ScCu₄ZnAl₂ [P4/mmm] by r²SCAN (remark: doubtful: the k-mesh, or the interpolation on it, may be too coarse) -> a 4.152 Å, unit cell dimension c 6.415 Å
face-centered cubic Ir, uniaxially strained by -2.25% along [111], zero transverse strain by PBEsol -> phonon-limited basal-plane resistivity at 300 K 3.866 μΩ-cm, c-axis electron-phonon resistivity at 300 K 3.942 μΩ-cm, EPC constant λ 0.376, electronic MFP λe (T = 300 K) 10.01 nm [observed: unstrained Ir (Fm-3m): resistivity 5.3 μΩ cm (293 K), electron–phonon coupling constant 0.34 (by McMillan's formula)]
CrAl₄ [Im-3m] by r²SCAN -> a 5.663 Å, volumetric mass density 2.925 g/cm^3, ⟨dNN⟩ 2.452 Å
Mg₂ZnY₂Mn [I4mm] by AM05 -> magnetic moment per atom 0.57 Bohr magnetons per atom
BaMgC₂O₆ [R-3] by mBJ -> calculated minimum vertical band gap 6.884 eV
TaIr₇ [Fm-3m] by HSEsol -> near-Fermi-level density of states (DOS, window half-width ≈ 0.2 eV) 0.609 states/eV per atom, GH 265.5 GPa, polycrystalline Young's modulus (Hill) 651.8 GPa, c11 663.9 GPa, c12 265.8 GPa, c44 322.0 GPa
CaZn₄SeTe₄ [Imm2] by PET-MAD-S 1.6+D3(BJ) (machine-learned potential) -> formation energy from the elements -0.78 eV per atom
CaZnTe2 [P-31m] by HSE06 -> calculated band gap 0.00 eV